Computed values

Calculations on solid Ta(C5Me5)(C7H7) (C7H7 has SMILES C1=CC=C[CH-]C=C1) (molecular crystal, space group Pnma, 4 formula units per primitive cell, an ordered model of a disordered crystal) with rev-vdW-DF2 yield a d_avg(Ta–C) of 2.340 angstrom, a nearest C–H distance between neighboring molecules of 2.78 angstrom, a minimum intermolecular H–H distance of 2.24 angstrom and a minimum intermolecular C–C distance of 3.52 angstrom.